First-principles data

Formula & Case & Functional & Remark & Result \\
\hline
Zn0.25Cd0.4375Mg0.3125Se/AlAs0.625Sb0.375, coherently strained to (110)-oriented InP & - & HSE06+SOC & this method failed a lab check: barrier for electrons & electron barrier from the first layer into the second 0.634 eV \\
Im-3m V(110) on R-3m BaNiF6(11-20) & - & r²SCAN+rVV10 with HSE06 band edges & this method failed a lab check: a barrier's change between two metals on one substrate & electron barrier 0.52 eV; hole barrier 3.46 eV \\
monolayer antimonene on As(01-12) & - & r²SCAN+rVV10 & - & unrelaxed work of separation 0.342 J/m²; spacing 3.308 Å; work function of the contact 4.550 eV; change of vacuum level on adding the sheet -0.307 eV \\
Hf3Rh5 on GaAs(001) & - & r²SCAN with HSE06 band edges & this method failed its lab check & electron barrier 0.56 eV; hole barrier 0.66 eV \\
Ho–4H-SiC(000-1) interface & - & r²SCAN with HSE06 band edges & this method failed its lab check; 4f levels left out & electron barrier 2.19 eV; hole barrier 0.94 eV \\
InSb/Hg0.25Mg0.75Te, coherently strained to (110)-oriented InSb & - & HSE06+SOC & this method failed a lab check: barrier for electrons & electron barrier from the first layer into the second 0.590 eV \\
In(101) on InTaO4(010) (wolframite structure) & - & r²SCAN+rVV10 & - & spacing 2.22 Å \\
film of MgCu2-type ScNi2(100) on hexagonal NiSb(0001) & - & r²SCAN+rVV10 & - & shortest distance across 2.32 Å; contact potential -0.77 eV \\
a-Ge0.7B0.3O1.85 gate dielectric on Si & - & DFT (r2SCAN) & a learned potential made the glass; this method failed its lab check & insulator density 3.093 g/cm³; insulator's optical permittivity 2.364 \\
H as an interstitial at the interface of TiSi(010) on Si(110) & 1.59×10¹⁴ per cm² & DFT (r2SCAN) & the contact is strongly strained; an idealized interface; this method failed its lab check & segregation energy (from the interior of Si) -1.77 eV; segregation energy (from the interior of TiSi) -0.42 eV; partition energy (inside TiSi less inside Si) -1.35 eV \\
1L-WSeS/1L-HfSe2 & - & r²SCAN+rVV10 with HSE06 band edges & this method failed a lab check: barrier for holes & hole barrier from the lower sheet into the upper 0.031 eV \\
film of monoclinic As2Se3(010) on hexagonal InN(11-20) & - & r²SCAN+rVV10 & - & work of separation 1.00 J/m²; shortest distance across 1.90 Å; interface dipole 0.66 eV \\
Al0.125Ga0.875As0.8125P0.1875/Al0.9375Ga0.0625As0.9375P0.0625, coherently strained to (001)-oriented Al0.9375Ga0.0625As & - & HSE06+SOC & - & electron barrier from the first layer into the second -0.046 eV; hole barrier from the first layer into the second 0.447 eV; calculated first layer's gap 1.561 eV; calculated second layer's gap 1.962 eV \\
Pm-3m TaIr3(100) on I4mm BaSrTi2O6(110) [perovskite (100)] & - & r²SCAN+rVV10 with HSE06 band edges & this method failed a lab check: a barrier's change between two metals on one substrate & electron barrier 0.33 eV; hole barrier 2.98 eV \\
P-3m1 MgI2(0001) on Pnma YCrO3(110) & - & r²SCAN+rVV10 & - & work of separation 0.29 J/m²; shortest distance across 3.15 Å; interface dipole -0.03 eV \\
YNi5 on AlN(0001) & - & DFT (r2SCAN) & - & interface energy 1.65 J/m² \\